Computed values

MnRhZn6 [P-6m2] | r2SCAN | electronic density of states at the Fermi level N(EF) 0.30 per eV per atom
CsRb2KBr4 [P2/m] | r2SCAN+rVV10 | electron effective mass for density of states calculations 0.38 m₀ | Nc at 300 K 6e+18 cm⁻³ | E_CB2 − E_CB1 0.85 eV | effective mass (holes) 3.1 m₀ | valence-band density-of-states effective mass 6.7 m₀ | hole effective density of states (Nv) at 300 K 4.4e+20 cm⁻³